First-principles data

When 500 °C-annealed MoS2 with a WS2 content of 10% and tantalum doping of 10^20.7 cm⁻³ (growth conditions: 1100 °C, anion share 0.75, 10^−2 bar hydrogen) is calculated with VASP (PBEsol with hybrid band edges) (remark: hydrogen from H2 or its compound with the anion, whichever gives it the lower chemical potential), the log10 of the holes per cm³ is 20.70, the acceptor level is 0.192 eV, the log10 of the solubility per cm³ is 20.59 and the supersaturation is 0.0781 eV.
When GaSe doped to 10^19.9 cm⁻³ with cadmium and grown at 740 °C with the anion chemical potential a fraction 1 of the way from the anion-poor to the anion-rich limit is calculated with VASP (PBEsol), the log10 of the holes per cm³ is 19.71, the log10 of the compensating charge per cm³ is 19.06 and the supersaturation is 0.641 eV.
When a crystal of silicon grown at 720 °C with gallium impurities at a density of 10^20.11 cm⁻³ is calculated with VASP (PBEsol with hybrid band edges), the log10 of the holes per cm³ is 20.10, the acceptor level is 0.0431 eV and the log10 of the compensating charge per cm³ is 17.84.
We ran VASP (PBEsol with hybrid band edges) on SnO, doped with 10^19.7 cm⁻³ Na, grown at 440 °C with anion share 1 and found that its log10 of the holes per cm³ is 19.61, its log10 of the compensating charge per cm³ is 15.36 and its supersaturation is 0.316 eV.